Simulation summary

Within r²SCAN, monoclinic MgRu₈Zn in P2/m is found to have a shear modulus of 126 GPa and a Young's modulus of 318 GPa.
orthorhombic Cd₄SeS₃ in Pmn2₁ was studied in r²SCAN, where its shear modulus equals 16 GPa and its Young's modulus equals 45 GPa.
Within r²SCAN, orthorhombic Bi₂Ni₉Se₂S₆ in Pmmm is found to have a shear modulus of 48 GPa and a Young's modulus of 127 GPa.
Within r²SCAN, BaTaO3 in Pm-3m is found to have a shear modulus of 100 GPa and a Young's modulus of 257 GPa.
Within r²SCAN, monoclinic La₆Ac₂O₁₀NF in P2/m is found to have a shear modulus of 42 GPa and a Young's modulus of 112 GPa.
Within r2SCAN+rVV10, cubic LiIrIn₂ in Fm3̄m is found to have a shear modulus of 45 GPa and a Young's modulus of 120 GPa.
Within r2SCAN+rVV10, RbZr4Cl5 in P21/m is found to have a shear modulus of 9 GPa and a Young's modulus of 23 GPa.
Within r2SCAN+rVV10, orthorhombic Bi₂SeS₂ in Pnma is found to have a shear modulus of 12 GPa and a Young's modulus of 33 GPa.